Calculated properties

- Y3Tc [Pnma]: r2SCAN meta-GGA formation energy -0.06 eV per atom
- Sr<sub>3</sub>CuZnN<sub>3</sub> [I4mm, tetragonal]: r2SCAN meta-GGA formation energy -0.60 eV per atom
- Ta2Si2CN4 [P-3m1]: DFT-LDA formation energy -1.16 eV per atom
- Cu<sub>2</sub>HgTeI<sub>2</sub> [Cmc2<sub>1</sub>, orthorhombic]: r2SCAN+rVV10 formation energy -0.17 eV per atom
- Ba<sub>3</sub>SrNb<sub>2</sub>O<sub>9</sub> [P-3m1, trigonal]: r2SCAN+rVV10 formation energy -3.24 eV per atom
- Cu<sub>3</sub>NbSe<sub>2</sub>S<sub>2</sub> [F-43m, cubic]: r2SCAN+rVV10 formation energy -0.63 eV per atom
- Sr<sub>5</sub>(AsO<sub>4</sub>)<sub>3</sub>Cl [P6<sub>3</sub>/m, hexagonal]: r2SCAN meta-GGA formation energy -2.57 eV per atom
- orthorhombic SrUO<sub>4</sub>: r2SCAN meta-GGA formation energy -3.43 eV per atom; vs experiment: formation enthalpy -1990.8 kJ/mol (β, 298 K)
- ZnTiN2 [Pmc21]: r2SCAN meta-GGA formation energy -1.06 eV per atom
- NaRhSeS [P3m1, trigonal]: r2SCAN meta-GGA formation energy -0.89 eV per atom
- LiTaSiO<sub>5</sub> [Cc, monoclinic]: PBE0 formation energy -2.88 eV per atom
- BaCo<sub>2</sub>Ta<sub>8</sub>Se<sub>8</sub> [P4<sub>2</sub>/m, tetragonal]: DFT (PBEsol) formation energy -0.74 eV per atom